Simulation summary

NbWO4 (Pm) was studied in vdW-DF2 (remark: doubtful: the cell and its end members may not have kept one structure), where its E_mix (ref. NbO2 and WO2, both R3m) equals -6.114 meV/atom.